Simulation summary

fluoroperovskite CsCaF$_3$ / PET-MAD-S 1.6 (machine-learned potential) / volume 18.4 A^3/atom
BaSrHf2O6 (P4/mmm), +1.6% biaxial strain in the (001) plane / PBE / ε$_⊥$ (normal to the (001) plane) -0.696 %
monoclinic ordered Sc$_{0.75}$Ga$_{0.25}$N (C2/c) / vdW-DF-cx (remark: doubtful: it includes the strain energy of another functional's geometry) / E$_f$ -1.85 eV per atom
tetragonal ordered Hf$_{0.25}$Zr$_{0.75}$S$_2$ (P$\bar{4}$m2) / PBEsol / volume 19.9 A^3/atom
tetragonal SrCaZr$_2$O$_6$ (I$\bar{4}$2m) / HSE06@PBE / calculated band gap E$_g$ 5.73 eV
CoNiSi4 (C2/m), +1.5% uniaxial strain along [001] / PBE / longest Si bond length in the first coordination shell 2.780 Å / mean transverse normal strain -0.441 %
LiPO3 (R3m) / optB88-vdW / hole effective mass (harmonic mean over directions) 1.931 mₑ
trigonal YYbAl$_2$O$_6$ (P$\bar{3}$m1), [1$\bar{1}$00]–[0001] shear strain: +1.2% / SevenNet-0 (machine-learned potential) / strain energy per atom 0.355 meV per atom / tangential stress 0.777 GPa